First-principles data

compound  space group  system  functional  remark  substitution energy [eV]
2H-NbS2  P63/mmc  W substituting for Nb, 1 in 8  r2SCAN+D3(BJ)  -  0.91
calcium monophosphide  No. 189  Sn substitutional on P (site 1 of 2), 1 of 18 replaced  PBEsol  doubtful  2.01
C₅NbTa₂Ti₂  No. 166  Hf substitutional on Ti, 1 of 8 replaced  r2SCAN+D3(BJ)-ATM  -  0.02
H₃NNaO₃P  No. 173  Ag substitutional on Na, 1 of 6 replaced  vdW-DF-C09  doubtful: it includes the strain energy of another functional's geometry  3.81
ordered InAs₀.₇₅Sb₀.₂₅  No. 121  P substitutional on As (site 2 of 2), 1 of 12 replaced  PBEsol  -  0.07
CdTe₆Zn₅  No. 115  Li substitutional on Zn (site 3 of 3), 1 of 10 replaced  r2SCAN  -  0.06
K2HF  P4/mmm  Cs substituting for K (next to 4 F and 2 H), 1 in 16  HSE06  -  0.33
HgZn3S3Te  P3m1  P substituting for S (next to 3 Hg and 1 Zn), 1 in 12  HSE06  -  1.45
MoSTe  P63mc  N substituting for S, 1 in 8  r2SCAN+rVV10  doubtful: it includes the strain energy of another functional's geometry  1.82
SiGe  P-4m2  C substituting for Ge (next to 2 Ge and 2 Si), 1 in 32  LDA  doubtful: it includes the strain energy of another functional's geometry  1.70
Y2IrGa3  P63/mmc  Al substituting for Ga, 1 in 18  PET-MAD-S 1.6 (machine-learned potential)  -  -0.11
niobium nitride  No. 189  Mo substitutional on Nb (3-fold site), 1 of 18 replaced  MACE-MPA-0 (machine-learned potential)  -  1.03
BeCdSe₂  No. 122  Mg substitutional on Be, 1 of 8 replaced  r2SCAN  -  -0.92
GaLa₄Sn₃  No. 25  Zn substitutional on Sn (site 2 of 3), 1 of 12 replaced  PET-OMAD-S (machine-learned potential)  -  1.17
zincblende beryllium selenide  No. 216  Bi substitutional on Be, 1 of 27 replaced  PET-OMat-S (machine-learned potential)  -  4.25
Ge₄NbNi₃Ti₄  No. 6  Cu substitutional on Ni (3-fold site), 1 of 6 replaced  PBEsol  -  0.58
MgY2Te4  I41/amd  Bi substituting for Te, 1 in 16  r2SCAN  -  2.63
K₂Se₄SrTh  No. 10  La substitutional on Th, 1 of 4 replaced  r2SCAN  -  1.35
In₆Pd₅  No. 12  Ag substitutional on Pd (site 3 of 3), 1 of 15 replaced  HSE06  doubtful: it includes the strain energy of another functional's geometry  1.38
In₂LaPd₈  No. 2  Au substitutional on Pd (site 4 of 4), 1 of 24 replaced  PET-OMat-S (machine-learned potential)  -  0.09
PtS₅Se₃Sn₃  No. 6  Cl substitutional on S (site 1 of 5), 1 of 10 replaced  r2SCAN+D3(BJ)-ATM  -  -0.19
Br₆In₂Pb  No. 146  Zn substitutional on In (site 1 of 2), 1 of 8 replaced  PET-OMat-S (machine-learned potential)  -  0.75
ordered Ge₀.₂₅Si₀.₇₅  No. 6  Sb substitutional on Ge (next to 3 Ge and 1 Si), 1 of 8 replaced  HSE06  doubtful: it includes the strain energy of another functional's geometry  1.09
RhSn₂  No. 140  Pd substitutional on Rh, 1 of 8 replaced  rev-vdW-DF2  doubtful: it includes the strain energy of another functional's geometry  0.08
AsBiSe  No. 62  Te substitutional on As, 1 of 8 replaced  PET-MAD-S 1.6 (machine-learned potential)  -  -0.03
fluorite-type nickel disilicide  -  Na substitutional on Ni, 1 of 8 replaced  r2SCAN  -  5.06
ordered In₀.₅Al₀.₅As  No. 38  Pb substitutional on In (8-fold site), 1 of 12 replaced  MS-PBEl  doubtful: it includes the strain energy of another functional's geometry  0.21
Cs₂PdTe₂  No. 55  Au substitutional on Pd, 1 of 8 replaced  optPBE-vdW  -  0.69
HfMgZn₁₁  No. 2  Ga substitutional on Zn (next to 10 Zn), 1 of 22 replaced  PET-OMat-S (machine-learned potential)  -  0.18
orthorhombic MgGeN2  Pna21  Ir substituting for Ge, 1 in 8  r2SCAN  doubtful: two programs disagree under PBEsol  4.93
SrTiP2O8  C2/c  Ge substituting for P, 1 in 8  PET-OMat-S (machine-learned potential)  -  4.17
CoCrGa₂Ir₂Ti₂  No. 115  Cu substitutional on Cr, 1 of 4 replaced  r2SCAN+rVV10  -  -0.38